BaSnO2 [P4/nmm, tetragonal] | LDA | computed band gap 1.63 eV